Ga8As7P (space group P3m1, trigonal); DFT (PBEsol) (remark: without LO-TO splitting); highest phonon wavenumber at q = 0 (without LO–TO splitting): 359 1/cm
Ti2MoAl (space group Fm-3m, cubic); PET-OMAD-S (machine-learned potential) (remark: without LO-TO splitting); highest phonon wavenumber at q = 0 (without LO–TO splitting): 343 1/cm